S1 Se7 Sn8 (space group Cm, monoclinic) by r2SCAN (remark: doubtful: it includes the strain energy of another functional's geometry) => mixing enthalpy with respect to Pnma SnS and Pnma SnSe 1.548 meV/atom